Calculated properties

## VMg7Ag24F48 (P-1)
DFT (r2SCAN) results
D_calc: 5.83 g/cc

## Pd4Ca2As3 (P-62m), (21-30)-oriented surface
DFT (r2SCAN) results
specific surface energy: 0.9 J m-2

## Al5Mn2Ta (I4/mmm)
DFT (r2SCAN) results
volume per atom: 15 Å^3/atom

## Sc3Te (Cmcm), (001)-oriented surface
r²SCAN+rVV10 results
specific surface energy: 1.2 J m-2

## GeCN3H6I3 (P21/c)
hybrid DFT (HSE06) results
calculated band gap: 3.2 eV

## W2N (P6_3/mmc)
DFT-PBEsol results
E_form: -0.3 eV/atom
expt.: W2N (Fm-3m): formation enthalpy = -17 kcal/mol (298 K)

## WLuN2 (P6_3/mmc)
DFT (r2SCAN) results
volume per atom: 11 Å^3/atom

## pyrite-type NiAs2
DFT (r2SCAN) results
D_calc: 7.29 g/cc
energy relative to the most stable decomposition products: 18 meV/atom
atomization energy per atom: 3.73 eV/atom
electronic DOS g(EF): 0.22 per eV per atom
expt.: density = 7.24 g/cm³ (pyrite, 298 K)

## Ru9CoMn3 (P1), (01-1)-oriented surface
DFT (r2SCAN) results
specific surface energy: 2.4 J m-2

## alpha-NaAlO2 (R-3m)
r²SCAN+rVV10 results
D_calc: 3.65 g/cc
energy relative to the most stable decomposition products: 6 meV/atom
atomization energy per atom: 5.48 eV/atom
expt.: density = 3.61 g/cm³ (α-NaFeO2 type, high-pressure form, synthesised at 110 kbar and 900 C)

## BiAg3Te3 (R-3)
DFT (r2SCAN) results
B0: 34 GPa

## Zn3LaAs3 (Pnma)
r²SCAN+rVV10 results
remark: with most of the surface rearranged
elongation of the Wulff shape: 1.023
equilibrium morphology flatness: 1.17
surface area fraction of the dominant form on the equilibrium crystal shape: 41 %
⟨γ⟩_Wulff: 0.78 J m-2
formation energy at a particle size of 5 nm: -0.579 eV/atom
Wulff crystal sphericity: 0.91